RPBE//rev-vdW-DF2 gives the reaction Mo((CH3)3CN)2(N(CH3)2)2* → Mo(CH3C(CH2)(CH3)N)((CH3)3CN)(N(CH3)2)2* + H* on Mo(110) precovered with 24.0 B per nm² (simulation cell of 1.75 nm² in the surface plane) (remark: the search may have missed a lower arrangement of the layer) an activation barrier from the adsorbed reactant of 1.49 eV and an energy of the transition state relative to the gas-phase reactant of 0.44 eV.
RPBE//rev-vdW-DF2 gives the reaction Ni(tmeda)Cl2* → Ni(CH3N(CH2)CH2CH2N(CH3)CH3)Cl2* + H* on Al/Ni-terminated NiAl(110) (tmeda: tetramethylethylenediamine) (remark: may be bound too weakly, as this method favours another spin; the barrier may be too low, as DFT didn't follow the whole path) an activation barrier from the adsorbed reactant of 1.69 eV and an energy of the transition state relative to the gas-phase reactant of 1.60 eV.
rev-vdW-DF2 gives the reaction SiCl3* → SiCl2* + Cl* on Si-terminated Mo5Si3(110) (remark: this method missed its lab check) an activation barrier from the adsorbed reactant of 0.31 eV.
rev-vdW-DF2 predicts that the reaction cyclo[CCCH2CHCCCH2CH]* → CCH2CHCCCH2CHC* on Ir(111) (remark: this method missed its lab check) has an activation barrier from the adsorbed reactant of 1.26 eV.
rev-vdW-DF2 predicts that Cl loss from SiClI₂* to give SiI₂* and Cl* on Si-terminated C49-TiSi₂(021) (a axis shortest, b axis longest) (remark: this method missed its lab check; the surface itself rearranges; an adsorbate has partly split; the barrier may be far too high, as the path may not begin at the reactant's lowest pose) has an activation barrier from the adsorbed reactant of 0.78 eV.
RPBE//rev-vdW-DF2 gives the dissociation of cyclo[CH(SiH₃)CHCHCHCH]* into cyclo[CH(SiH₂)CHCHCHCH]* and H* on the Si-terminated (112) surface of tetragonal MoSi₂ an activation barrier from the adsorbed reactant of 1.42 eV and an energy of the transition state relative to the gas-phase reactant of 0.81 eV.
r2SCAN+rVV10//rev-vdW-DF2 predicts that the reaction Mo(N(CH3)2)4(NH2)* → Mo(N(CH3)2)3(NH2)* + N(CH3)2* on Mo/N-terminated β-Mo2N(001) (remark: the same calculation in rev-vdW-DF2 missed its lab check; may include the slab's own magnetism) has an activation barrier from the adsorbed reactant of 0.24 eV.
RPBE//rev-vdW-DF2 predicts that the reaction Co(EtCp)2* → Co(cyclo[C(CHCH3)CHCHCHCH])(EtCp)* + H* on Co(0001) (remark: the reactant is unbound in this method, so this means little; the top lies below the separated reactants or products) has an activation barrier from the adsorbed reactant of 0.98 eV.
rev-vdW-DF2 predicts that conversion of the ring species cyclo[C(CHCH₂)CH(O)CHCHCHCH]* to cyclo[C(CHCH)CH(O)CHCHCHCH]* with release of H* onto Ru(101̄5) (remark: this method missed its lab check) has an activation barrier from the adsorbed reactant of 0.79 eV.
r2SCAN+rVV10//rev-vdW-DF2 gives the surface reaction BHN(C(CH₃)(NCH₃))(CH₃)(ads) → Me-amd(ads) + BH(ads) on Rh(111) (Me-amd: N,N'-dimethylacetamidinate) (remark: the same calculation in rev-vdW-DF2 missed its lab check; only an estimate, as no saddle converged; the slab's lower magnetic state isn't used) an activation barrier from the adsorbed reactant of 0.85 eV.
RPBE//rev-vdW-DF2 gives the reaction Ti(CH3)2(Cp)* → Ti(CH3)2* + (Cp)* on Al-terminated Al3Ti(110) (remark: only an estimate, as no saddle converged) an activation barrier from the adsorbed reactant of 1.27 eV.
rev-vdW-DF2 gives the decomposition of surface-bound RuH₂(PF₃) to surface-bound RuH₂ and PF₃ on aluminum-terminated RuAl(100) (remark: this method missed its lab check) an activation barrier from the adsorbed reactant of 1.72 eV.
rev-vdW-DF2 gives decomposition of adsorbed Al(C₂H₅)₂F to adsorbed Al(C₂H₅)F and adsorbed C₂H₅ on Al/Ir-terminated IrAl(110) (remark: this method missed its lab check) an activation barrier from the adsorbed reactant of 0.15 eV and an energy of the transition state relative to the gas-phase reactant of -2.11 eV.
rev-vdW-DF2 predicts that the reaction Co(CO)(NO)* → Co(CO)* + NO* on Al/Co-terminated CoAl(110) (remark: this method missed its lab check; the saddle has no imaginary mode on a rigid slab) has an activation barrier from the adsorbed reactant of 0.56 eV.
r2SCAN+rVV10//rev-vdW-DF2 gives C₂H₅* dissociation to CH₃CH* + H* on Si-terminated IrSi(011) (cell axes ordered b < a < c) (remark: the same calculation in rev-vdW-DF2 missed its lab check) an activation barrier from the adsorbed reactant of 1.02 eV.
RPBE//rev-vdW-DF2 gives the reaction Ta((CH3)3CN)(N(CH3)2)(NH)* → Ta((CH3)3CN)(N(CH3)2)N* + H* on N-terminated ε-TaN(10-11) an activation barrier from the adsorbed reactant of 1.37 eV.
r2SCAN+rVV10//rev-vdW-DF2 predicts that CH₃C(CH₃)OH(a) → CH₃C(CH₃)O(a) + H(a) on the Ni(111) facet (remark: the same calculation in rev-vdW-DF2 missed its lab check) has an activation barrier from the adsorbed reactant of 0.79 eV.
RPBE//rev-vdW-DF2 gives SiH₃N(CH₃)₂* → SiH₂N(CH₃)₂* + H* on the Si-terminated NiSi₂(111) surface (remark: the reactant is unbound in this method, so this means little) an activation barrier from the adsorbed reactant of 0.32 eV.
RPBE//rev-vdW-DF2 gives the reaction CCCCC* → CCCC* + C* on Si-terminated tetragonal WSi2(112) (remark: the surface itself rearranges; the saddle has no imaginary mode on a rigid slab) an activation barrier from the adsorbed reactant of 1.72 eV.
rev-vdW-DF2 predicts that the reaction CHCCHCC* → CCCHCC* + H* on Al/Rh-terminated RhAl(110) (remark: this method missed its lab check) has an activation barrier from the adsorbed reactant of 1.04 eV.
optB88-vdW//rev-vdW-DF2 predicts that the reaction CH2C(CH)CH* → CH2C(C)CH* + H* on Ru/Si-terminated CsCl-type RuSi(110) (remark: the same calculation in rev-vdW-DF2 missed its lab check) has an activation barrier from the adsorbed reactant of 0.61 eV.
optB88-vdW//rev-vdW-DF2 predicts that the reaction Al(CH3)2Cl* → Al(CH3)2* + Cl* on Al-terminated θ-CuAl2(001) precovered with 2.2 acac per nm² (1.83 nm² cell, acac: acetylacetonate) (remark: the same calculation in rev-vdW-DF2 missed its lab check on clean surfaces' barriers; the surface itself rearranges; the layer has a lower arrangement that the search missed; the saddle has no imaginary mode on a rigid slab) has an activation barrier from the adsorbed reactant of 0.81 eV.
RPBE//rev-vdW-DF2 predicts that the reaction cyclo[CCHCHCHCH]* → CHCHCHCHC* on Si-terminated TiSi(210) (axes b < c < a) (remark: a much lower path may exist) has an activation barrier from the adsorbed reactant of 1.82 eV.
optB88-vdW//rev-vdW-DF2 predicts that H scission step SiH₂OC(CH₃)(CHC(CH₃)(O))* → SiHOC(CH₃)(CHC(CH₃)(O))* + H* on the Co/Si termination of CoSi₂(110) (remark: the same calculation in rev-vdW-DF2 missed its lab check) has an activation barrier from the adsorbed reactant of 0.16 eV.
RPBE//rev-vdW-DF2 gives the reaction AlCpI2* → AlCpI* + I* on Al-terminated γ-TiAl(110) (remark: the barrier may be too low, as DFT didn't follow the whole path) an activation barrier from the adsorbed reactant of 0.38 eV and an energy of the transition state relative to the gas-phase reactant of -0.19 eV.